Simulation summary

Formula	Case	Method	Remark	E_seg,min (from a bulk Mo substitutional site, negative if bound) [eV]
Au at the Σ9 (114)[1-10] symmetric tilt grain boundary in bcc Mo	one solute atom per 0.84 nm²	RPBE	the same calculation in r2SCAN missed its lab check	-1.30